First-principles data

Formula & Case & Theory & Remark & BE(O 1s) relative to E$_{vac}$ of the surface prior to adsorption (single-line experimental calibration) [eV] & Binding energy offset of the oxygen 1s photoemission peak from the substrate's own peak [eV] \\
\hline
chlorinated m-HfO$_2$(-111) slab with Cl densities of 2.3 nm⁻² (terminal) and 6.9 nm⁻² (bridging) & O atom (bonded to H and C; donating an H bond to Cl) of intact adsorbed HCOOH, surface coverage 0.76 nm⁻² & HSE06 ΔSCF on r²SCAN+rVV10 geometries & its lab check passed, but had no case like this & 540.19 & 3.14 \\